With r²SCAN, we obtain for an N DB with three Ga back bonds near the Al₂O₃/(0001) GaN interface (1.0 Å into the GaN from interface 2, the N face, (000-1), of GaN against Al2O3, total charge 0, reaction: N-H + H′2 → N-H′ + HH′) (remark: one path at one site in one model; not checked against measurements) an activation barrier in the forward direction of 3.11 eV, an Ea,rev of 3.11 eV and an EFS − EIS of 0.00 eV.

Calculations on a Ga dangling bond back-bonded to three N atoms near the Al₂SiO₅/GaN(0001) interface (0.9 Å into the GaN from interface 1, the Ga face, (0001), of GaN against Al2SiO5, total charge 0, reaction: Ga-H → bare Ga + H on a nearby anion) with HISS (remark: one path at one site in one model; not checked against measurements) yield an activation barrier in the forward direction of 2.33 eV.

With HSE06, we obtain for a Ga dangling bond backed by two As atoms and one O atom near the Al₂O₃ interface with the cation-terminated (001) face of In₀.₅Ga₀.₅As (0.5 Å into the In0.5Ga0.5As from interface 1, the upper cation-terminated (001) face of In0.5Ga0.5As against Al2O3, total charge 0, reaction: among the atoms of Ga• + NH3, a step that breaks N-H and forms Ga-H and Al-O) (remark: one path at one site in one model; a more direct path may be much lower; an end point may not be fully relaxed; not checked against measurements) an activation barrier in the forward direction of 1.78 eV.

Calculations on an N dangling bond (backed by two Al and one Ga) near the interface of Si₃N₄ on the polar faces of Al₀.₂₅Ga₀.₇₅N (0.8 Å into the Al0.25Ga0.75N from interface 2, the N face, (000-1), of Al0.25Ga0.75N against Si3N4, total charge 0, reaction: N-H → bare N + H on a nearby anion) with r²SCAN (remark: one path at one site in one model; not checked against measurements) yield an activation barrier in the forward direction of 0.81 eV, an Ea,rev of 0.75 eV and an EFS − EIS of 0.06 eV.

With HSE06, we obtain for an O vacancy near the interface of SiO2 on the polar faces of Al0.25Ga0.75N (3.0 Å into the amorphous SiO2 from interface 1, the metal face, (0001), of Al0.25Ga0.75N against SiO2, total charge +1, reaction: Si-H-Si → Si-Si + H on a nearby anion) (remark: one path at one site in one model; not checked against measurements) an activation barrier in the forward direction of 1.90 eV, an Ea,rev of 1.56 eV and an EFS − EIS of 0.34 eV.

Calculations on a threefold-coordinated Ge with two Si and one Ge neighbours and an unpaired dangling bond, near SiO₂ on relaxed Si₀.₅Ge₀.₅(001) (0.9 Å into the Si0.5Ge0.5 from interface 1, total charge 0, reaction: Ge-H + H′2 → Ge-H′ + HH′) with HISS (remark: one path at one site in one model; HSE06 and r2SCAN have different tops; the same calculation in HSE06 missed its lab check) yield an activation barrier in the forward direction of 3.04 eV and an Ea,rev of 3.04 eV.

Calculations on a single oxygen vacancy near the interface between (100)-oriented orthorhombic Hf₀.₅Zr₀.₅O₂ and the amorphous Al₂O₃ beneath it (5.1 Å into the amorphous Al2O3 from interface 1, total charge +1, reaction: H in the O vacancy → the vacancy + H on a nearby anion) with r²SCAN (remark: one path at one site in one model; an end point may not be fully relaxed; not checked against measurements) yield an activation barrier in the forward direction of 3.05 eV, an Ea,rev of 0.31 eV and an EFS − EIS of 2.74 eV.

With RPBE, we obtain for silicon dangling bond with two Si neighbors and one O neighbor, near the interface between Si(001) and HfO₂ (0.4 Å into the Si from interface 1, the upper (001) face of Si against HfO2, total charge 0, reaction: Si-H + NH3 → Si-NH2 + H2) (remark: one path at one site in one model; not checked against measurements) an activation barrier in the forward direction of 1.30 eV.

With RPBE, we obtain for an unsaturated bond on a Si atom bonded to three C atoms, close to the interface of Al₂O₃ on 4H-SiC(0001) (0.8 Å into the 4H-SiC from interface 1, the Si face, (0001), of 4H-SiC against Al2O3, total charge 0, reaction: Si• + HCl → Si-Cl + H) (remark: one path at one site in one model; the start was held apart, and is no minimum; a doubtful saddle; no saddle lies above both ends; not checked against measurements) an activation barrier in the forward direction of 0.00 eV.

With LC-ωPBE, we obtain for an arsenic dangling bond backed by two Ga atoms and one As atom, near an Al₂O₃/GaAs(001) (As-terminated) interface (1.2 Å into the GaAs from interface 1, the upper As-terminated (001) face of GaAs against Al2O3, total charge 0, reaction: among the atoms of As• + HCl, a step that breaks Cl-H and forms As-H) (remark: one path at one site in one model; a more direct path may be much lower; not checked against measurements) an activation barrier in the forward direction of 0.09 eV and an Ea,rev of 2.26 eV.

With HSE06, we obtain for an O vacancy near the interface of SiO₂ on polar GaN surfaces (6.1 Å into the amorphous SiO2 from interface 1, the Ga face, (0001), of GaN against SiO2, total charge +1, reaction: Si-H-Si → Si-Si + H on a nearby anion) (remark: one path at one site in one model; more than one step, with one saddle converged; not checked against measurements) an activation barrier in the forward direction of 1.98 eV.

With HISS, we obtain for an unsaturated bond on a Si atom bonded to three C atoms, close to the interface of SiO₂ on 4H-SiC(1-100) (0.2 Å into the 4H-SiC from interface 1, total charge 0, reaction: Si• + HF → Si-F + H) (remark: one path at one site in one model; the released atom ends up bonded, not free; a higher saddle may be missing; not checked against measurements) an activation barrier in the forward direction of 0.99 eV.

Calculations on a Si dangling bond (backed by two Si and one O) near the interface of HfSiO4 on Si(001) (0.7 Å into the Si from interface 1, the upper (001) face of Si against HfSiO4, total charge 0, reaction: Si-H + H′2 → Si-H′ + HH′) with r²SCAN (remark: one path at one site in one model; the same calculation in HSE06 missed its lab check) yield an activation barrier in the forward direction of 2.13 eV.

Calculations on intact Ge–Ge bond close to the GeO₂/Ge(001) interface (1.1 Å into the Ge from interface 1, total charge 0, reaction: Ge-Ge + HCl → Ge-Cl + H-Ge) with r²SCAN (remark: one path at one site in one model; may include a change elsewhere in the stack; an end point may not be fully relaxed; not checked against measurements) yield an activation barrier in the forward direction of 1.84 eV.

Calculations on a Si dangling bond back-bonded to two O atoms and one Si atom near the SiO₂/Si₀.₇₅Ge₀.₂₅(110) interface (Si₀.₇₅Ge₀.₂₅ strained to Si) (1.4 Å into the amorphous SiO2 from interface 1, total charge 0, reaction: Si-Cl + H2O → Si-OH + HCl) with r2SCAN+rVV10 (remark: one path at one site in one model; a higher saddle may be missing; not checked against measurements) yield an activation barrier in the forward direction of 1.02 eV and an Ea,rev of 1.05 eV.

Calculations on an N vacancy near the interface of Si3N4 on Si(001) (0.5 Å into the Si from interface 2, total charge +1, reaction: among the atoms of the N vacancy + H2, a step that breaks Si-Si and H-H and forms Si-H, Si-H and Si-H) with r²SCAN (remark: one path at one site in one model; a more direct path may be much lower; not checked against measurements) yield an activation barrier in the forward direction of 0.40 eV and an Ea,rev of 1.46 eV.

Calculations on an As DB with three Ga back bonds near the HfO₂/(110) GaAs interface (1.2 Å into the GaAs from interface 2, the lower (110) face of GaAs against HfO2, total charge 0, reaction: As• + NH3 → As-NH2 + H) with r²SCAN (remark: one path at one site in one model; the released atom ends up bonded, not free; more than one step, with one saddle converged; not checked against measurements) yield an activation barrier in the forward direction of 2.26 eV.

Calculations on vacant O site near the junction of Al₂O₃ with the (001) surface of Si (6.7 Å into the amorphous Al2O3 from interface 1, the upper (001) face of Si against Al2O3, total charge +1, reaction: H in the O vacancy → the vacancy + H on a nearby anion) with HISS (remark: one path at one site in one model; not checked against measurements) yield an activation barrier in the forward direction of 2.57 eV, an Ea,rev of 0.42 eV and an EFS − EIS of 2.15 eV.

Calculations on an O dangling bond backed by one Al near the amorphous Al₂O₃/monolayer WSe₂ interface (1.1 Å into the amorphous Al2O3 from interface 2, total charge 0, reaction: O-H → bare O + H on a nearby anion) with r2SCAN+rVV10 (remark: one path at one site in one model; not checked against measurements) yield an activation barrier in the forward direction of 0.93 eV, an Ea,rev of 0.13 eV and an EFS − EIS of 0.80 eV.

Calculations on the oxygen vacancy near the interface between amorphous Al₂O₃ and SnO(001) (2.7 Å into the amorphous Al2O3 from interface 1, total charge 0, reaction: the O vacancy + H2 → 2 H on its cations) with RPBE (remark: one path at one site in one model; not checked against measurements) yield an activation barrier in the forward direction of 0.56 eV.

Calculations on an O vacancy near the interface of orthorhombic HfO2(100) on amorphous Al2O3 (0.0 Å into the amorphous Al2O3 from interface 1, total charge +1, reaction: H in the O vacancy → the vacancy + H on a nearby anion) with HSE06 (remark: one path at one site in one model; not checked against measurements) yield an activation barrier in the forward direction of 2.69 eV.

With HISS, we obtain for an O vacancy near the interface of an amorphous HfO₂ layer on a WSe₂ monolayer (6.3 Å into the amorphous HfO2 from interface 1, total charge 0, reaction: among the atoms of the O vacancy + H2, a step that breaks Hf-O, Hf-O, Hf-O and Hf-H and forms Hf-H and Hf-O) (remark: one path at one site in one model; a more direct path may be much lower; the start differs between HSE06 and r2SCAN; not checked against measurements) an activation barrier in the forward direction of 0.26 eV.

With HISS, we obtain for a Si dangling bond (backed by three Si, a centre of the Pb family) near the interface of SiO2 on Si(001) (model 3) (0.9 Å into the Si from interface 1, total charge 0, reaction: Si-H + H2O → Si-OH + H2) (remark: one path at one site in one model; the reactants have a lower arrangement; not checked against measurements) an activation barrier in the forward direction of 1.47 eV and an EFS − EIS of -0.47 eV.

Calculations on an O dangling bond with two Al back bonds close to the interface of amorphous Al₂O₃ on monolayer MoS₂ (1.2 Å into the amorphous Al2O3 from interface 1, total charge 0, reaction: O-H → bare O + H on a nearby anion) with r2SCAN+rVV10 (remark: one path at one site in one model; not checked against measurements) yield an activation barrier in the forward direction of 0.11 eV.

With HISS, we obtain for threefold-coordinated Si with back bonds to one Ge, one O and one Si near the interface of HfO₂/SiO₂ on Si-strained Si₀.₅Ge₀.₅(001) (0.7 Å into the Si0.5Ge0.5 from interface 1, the upper (001) face of Si0.5Ge0.5 against SiO2, total charge 0, reaction: Si• + NH3 → Si-NH2 + H) (remark: one path at one site in one model; the molecule starts bonded to another atom; the released atom ends up bonded, not free; more than one step, with one saddle converged; not checked against measurements) an activation barrier in the forward direction of 3.07 eV.

Calculations on a Ge_2Si≡Ge• centre near the interface of SiO₂ on relaxed Si₀.₂₅Ge₀.₇₅(001) (0.5 Å into the Si0.25Ge0.75 from interface 2, total charge 0, reaction: Ge• + NH3 → Ge-NH2 + H) with r2SCAN+rVV10 (remark: one path at one site in one model; the bonds that change differ from those named; the released atom ends up bonded, not free; the reactants have a lower arrangement; not checked against measurements) yield an activation barrier in the forward direction of 0.98 eV and an EFS − EIS of 0.58 eV.

Calculations on vacant O site near the junction of SiO₂ with the (001) surface of Ge (0.5 Å into the amorphous SiO2 from interface 1, total charge +1, reaction: Si-H-Ge → Si-Ge + H on a nearby anion) with r²SCAN (remark: one path at one site in one model; not checked against measurements) yield an activation barrier in the forward direction of 1.73 eV.

Calculations on the oxygen vacancy near the interface between amorphous Al₂O₃ and ZnO(11-20) (1.7 Å into the amorphous Al2O3 from interface 1, total charge +2, reaction: H in the O vacancy + H on a nearby anion → the vacancy + H2) with r²SCAN (remark: one path at one site in one model; not checked against measurements) yield an activation barrier in the forward direction of 0.32 eV, an Ea,rev of 0.45 eV and an EFS − EIS of -0.13 eV.